Simulation summary

Formula	Symmetry	System	Method	Calculated band-gap energy [eV]
monoclinic CsLiPdO$_{2}$	C2/m, No. 12	-	HSE06	2.42
tetragonal CsK$_{3}$H$_{4}$	I4/mmm, No. 139	pressure: 4.5 GPa	LDA	1.80
monoclinic Au$_{2}$Ga$_{2}$Te$_{3}$Se	C2, No. 5	-	HSE06	0.21
orthorhombic BaSr$_{2}$CaO$_{4}$	Cmmm, No. 65	biaxial ε$_{∥}$ = -1.6%, (001) plane	PBEsol	2.66